At the PW91 level, MgSc2Al [Fm-3m] shows a cell volume per atom of 21 Å³ per atom.

According to PET-OMat-S (machine-learned potential), Co$_5$Pd$_3$ [C2/m] (-3% uniaxial strain along [010]) has a cell volume per atom of 13 Å³ per atom.

According to DFT-PBE, AgSbBr$_4$ [P2/m] (at 1 GPa) has a cell volume per atom of 31 Å³ per atom.

According to MACE-MPA-0 (machine-learned potential), HfZr$_2$Nb$_2$N$_5$ [R3m] (+0.5% uniaxial strain along [0001]) has a cell volume per atom of 12 Å³ per atom.

At the DFT-PBEsol level, Mn2SeTe [C222] shows a cell volume per atom of 26 Å³ per atom.

At the MACE-MPA-0 (machine-learned potential) level, Al$_4$NAs$_3$ [R3m] shows a cell volume per atom of 20 Å³ per atom.

At the PET-MAD-S 1.6 (machine-learned potential) level, PdAu [R$\bar{3}$m] (+1% biaxial strain in the (0001) plane) shows a cell volume per atom of 16 Å³ per atom.

At the SevenNet-l3i5 (machine-learned potential) level, Ti$_4$CP [I$\bar{4}$m2] shows a cell volume per atom of 15 Å³ per atom.